| Compound | Space group | Method | Result | measured |
|---|---|---|---|---|
| rhombohedral Sc3Co8Al | R3m | DFT-r2SCAN | density 6.56 g cm⁻³ | - |
| orthorhombic Cu2SiS3 | Fdd2 | r²SCAN + spin-orbit coupling | electronic band gap at the r2SCAN+SOC level 1.31 eV | Cu2SiS3 (phase not stated): band gap = 2.56 eV |
| monoclinic Mg5In5Sn2 | C2/m | DFT-r2SCAN | imaginary dielectric function ε2 (interband only) at 3 eV 7.2; imaginary dielectric function ε2 (interband only) at 5 eV 1.3 | - |
| tetragonal Nb5Ir4Au | P4/mmm | DFT-r2SCAN | (ρλ)_max (worst transport axis) 14.3 ×10⁻¹⁶ Ω m² | - |
| tetragonal Cs2RbCd2F7 | I4/mmm | DFT-r2SCAN | energy above hull (E_hull) 1 meV/atom; cohesive energy of the solid 3.62 eV/atom; density 5.06 g cm⁻³ | - |
| rhombohedral AlB | R3m | DFT-r2SCAN | imaginary dielectric function ε2 (interband only) at 0.5 eV 11; imaginary dielectric function ε2 (interband only) at 0.75 eV 23; imaginary dielectric function ε2 (interband only) at 1 eV 39; imaginary dielectric function ε2 (interband only) at 1.25 eV 55; imaginary dielectric function ε2 (interband only) at 1.5 eV 50; imaginary dielectric function ε2 (interband only) at 2 eV 26 | - |
| rhombohedral Li5Au5Ge2 | R-3m | DFT-r2SCAN | occupation n_5d per Au atom 9.7; normalized first moment of the occupied Au 5d projected density of states about EF -4.64 eV; occupation n_4s per Ge atom 1.6; normalized first moment of the occupied Ge 4s projected density of states about EF -8.93 eV; occupation n_4p per Ge atom 3.5; normalized first moment of the occupied Ge 4p projected density of states about EF -3.40 eV | - |
| tetragonal Rh2NbGe | I4/mmm | DFT-r2SCAN | volume-specific absorption cross-section σ_abs/V of a small sphere in H₂O (400–700 nm) 8.8 μm²/μm³; volume-specific absorption cross-section σ_abs/V of a small sphere in H₂O (700–1350 nm) 4.4 μm²/μm³ | - |
| Ca4Au3Sn | R-3m | DFT-r2SCAN | imaginary dielectric function ε2 (interband only) at 3 eV 4.5; imaginary dielectric function ε2 (interband only) at 5 eV 4.8 | - |
| rhombohedral Y6TaO12 | R-3 | DFT-r2SCAN | shortest Ta–O bond length 2.00 Å; shortest Y–O bond length 2.22 Å | - |
| CuZn11Ga17 | Cm | DFT-r2SCAN | N_3d(EF) of Cu in states/(eV·Cu atom) 0.089; N_3d(EF) of Zn in states/(eV·Zn atom) 0.011; N_4s(EF) of Ga in states/(eV·Ga atom) 0.10; N_4p(EF) of Ga in states/(eV·Ga atom) 0.27 | - |
| γ-TiCu | - | DFT-r2SCAN | average net Bader charge per Cu atom -0.74 e | - |
| SrPd2Zn3 | P6/mmm | DFT-r2SCAN | imaginary dielectric function ε2 (interband only) at 3 eV 5.8; imaginary dielectric function ε2 (interband only) at 5 eV 5.2 | - |
| orthorhombic PdZnAl3 | Cmce | DFT-r2SCAN | Pd-site Vzz -1.93 ×10²¹ V/m²; Pd-site field-gradient asymmetry parameter 0.87; unsigned quadrupole coupling constant (QCC) of Pd 30.8 MHz; highest-frequency Pd NQR line 8.31 MHz; Zn-site Vzz 2.90 ×10²¹ V/m²; Zn-site field-gradient asymmetry parameter 0.52 | - |
| monoclinic BaPt(PO4)2 | C2/m | DFT-r2SCAN | mean Ba Bader volume 24.9 Å^3; mean Pt Bader volume 12.0 Å^3; mean P Bader volume 2.9 Å^3; mean O Bader volume 14.7 Å^3 | - |
| BaCuP | P-6m2 | DFT-r2SCAN | mn* parallel to the (001) plane 1.1 mₑ; electron m* (∥ c) 2.5 mₑ | - |